First-principles data

| crystal | symmetry | system | method | remark | result |
|---|---|---|---|---|---|
| TaN | P-62m | C migration by the interstitial mechanism, at rest C takes a site of N and pushes that atom out | r2SCAN+rVV10 on rescaled r2SCAN geometries | not checked against measurements; the lowest interstitial has a host atom off its site, which may take a high barrier to reach; in the undisturbed crystal it would dissolve less, bind to vacancies much more strongly and perhaps move faster; a lower path may have been missed; reaching this path from the most stable site may cost more | migration energy Em along [001] excluding zero-point energy 4.85 eV; diffusion barrier along [001] with r2SCAN zero-point correction 4.86 eV |
| pristine (010) facet of β-phase Ga2O3 | - | surface O atom (bonded to 2 Ga, and to Hf of the adsorbate; 0.1 Å below the adsorbate-free surface's top heavy atom; one of 2 alike) beside reacted HfCl4 (split into Cl3Hf (on Ga and O) and Cl (on Ga)), surface concentration Γ = 0.73 nm⁻² | r2SCAN ΔSCF on r2SCAN+rVV10 geometries | its lab check passed, but had no case like this; the surface is metastable, as it has a lower form; other products may be lower | O 1s binding energy (referenced to the vacuum level of the adsorbate-free surface, calibrated to one measured line) 536.04 eV; O 1s CLS relative to the substrate component -0.30 eV; initial-state O 1s chemical shift referenced to the substrate signal -0.19 eV; final-state contribution to the O 1s core-level shift relative to the substrate peak -0.11 eV |
| the reaction Ru(C2H5)Cp(CO)2* → Ru(C2H5)(CO)2* + (Cp)* on Ru(10-15) precovered with 4.1 C2H5 per nm² | - | 1.69 nm² cell | RPBE//rev-vdW-DF2 | the barrier may be far too high, as the path may not begin at the reactant's lowest pose; the saddle has no imaginary mode on a rigid slab; DFT didn't follow the whole path; it binds differently on the clean surface; the clean surface's value is doubtful | transition-state energy relative to that on the clean surface, both referenced to the gas phase 2.95 eV |
| pristine Au(111) | - | ordered monolayer of the thiol C11H24OS (R-SH → RS* + ½ H2, R = 11-hydroxyundecyl), areal density 3.92 nm⁻², 2-molecule supercell | BEEF-vdW on rev-vdW-DF2 geometries | not checked against measurements; without the herringbone reconstruction | WF of the uncoated surface 5.39 eV |